First-principles data

V6PtIn (Pm-3) by r²SCAN -> sizes of spin moments (with spin-orbit coupling, V) 0.88 μB
Cl5 Cs2 Pu1 (Pnma) by r2SCAN+U -> sizes of spin moments (with spin-orbit coupling, Pu) 4.51 μB, net spin moment (with spin-orbit coupling) 4.85 μB per formula unit
Fe4 Hf1 Mn1 (F-43m) by r²SCAN -> sizes of spin moments (with spin-orbit coupling, Hf) 0.56 μB, sizes of spin moments (with spin-orbit coupling, Mn) 3.61 μB, sizes of spin moments (with spin-orbit coupling, Fe) 2.40 μB, net spin moment (with spin-orbit coupling) 11.62 μB per formula unit
Ir1 Pt1 Rh1 V1 (Pmmm) by r²SCAN -> sizes of spin moments (with spin-orbit coupling, V) 0.94 μB, sizes of spin moments (with spin-orbit coupling, Rh) 0.16 μB, sizes of spin moments (with spin-orbit coupling, Ir) 0.20 μB, net spin moment (with spin-orbit coupling) 0.58 μB per formula unit
NbPtGe (P-62m) by r²SCAN -> sizes of spin moments (with spin-orbit coupling, Nb) 0.48 μB
RbCmO2 (R-3m) by r²SCAN -> sizes of spin moments (with spin-orbit coupling, Cm) 6.23 μB
B7 Cu3 I1 O13 (F-43c) by r2SCAN+U -> sizes of spin moments (with spin-orbit coupling, Cu) 0.76 μB
FrEuO2 (P63/mmc) by r²SCAN -> sizes of spin moments (with spin-orbit coupling, Eu) 6.00 μB, net spin moment (with spin-orbit coupling) 5.97 μB per formula unit
Ge1 Sn2 Sr8 (C2/m) by r²SCAN -> sizes of spin moments (with spin-orbit coupling, Sr) 0.13 μB, net spin moment (with spin-orbit coupling) 3.88 μB per formula unit
Bi2CoGaO6 (Cm) by r2SCAN+U -> sizes of spin moments (with spin-orbit coupling, Co) 2.76 μB
Hg2 Mn1 Te3 (P3m1) by r2SCAN+rVV10 -> sizes of spin moments (with spin-orbit coupling, Mn) 4.36 μB
F6 Pd1 Tl2 Zn1 (P4/mmm) by r²SCAN -> sizes of spin moments (with spin-orbit coupling, Pd) 1.25 μB